Calculated properties

molybdenum at the coincidence-lattice interface of iridium (111) with the oxygen-terminated (0001) face of α-quartz SiO2, Γ = 1/0.83 atoms/nm², 13:4 interface supercell, twisted by 13.9°, SiO2 lattice strained -0.4% and -0.4%
functional: DFT (PBEsol)
remark: not checked against measurements; an idealized interface, with no sites tried inside the SiO2; the partner has distorted
solute segregation energy to the lowest-energy site from a substitutional site in bulk Ir (negative if bound): -1.20 eV

Sn at the Σ5 (001) twist grain boundary in fcc Ir, substituting on the most open Ir site, one solute atom per 0.74 nm²
functional: DFT (r2SCAN)
remark: this method missed its lab check
segregation energy relative to a substitutional site in bulk Ir (negative = favorable segregation): -0.86 eV

Ag at the Ir(111)/β-Si3N4(0001) coincidence interface, Γ = 1/1.60 atoms/nm², 25:3 interface supercell, twisted by 30°, Si3N4 lattice strained 3.2% and 3.2%
functional: DFT (r2SCAN)
remark: not checked against measurements; an idealized interface, with no sites tried inside the Si3N4
solute segregation energy to the lowest-energy site from a substitutional site in bulk Ir (negative if bound): -1.42 eV

Mo at the metal/ceramic-type coincidence boundary joining Ir(111) to the Si-terminated (111) face of 3C-SiC, on the most open Ir position, 1 solute per 0.77 nm², 4:3 surface-cell ratio, 30° in-plane rotation, SiC under 1.9% and 1.9% strain
functional: DFT (r2SCAN)
remark: not checked against measurements; an idealized interface, with no sites tried inside the SiC
segregation energy relative to a substitutional site in bulk Ir (negative = favorable segregation): 0.09 eV

Sn segregant at the Ta-terminated Ir(111)/WC-type TaN(0001) coincidence interface, solute at the most compressed of the Ir sites, 1.02 nm² of interface per solute, matching 16:13 surface unit cells, rotated 13.9°, TaN at 2.7% and 2.7% strain
functional: DFT (r2SCAN)
remark: not checked against measurements; an idealized interface, with no sites tried inside the TaN
segregation energy relative to a substitutional site in bulk Ir (negative = favorable segregation): -0.02 eV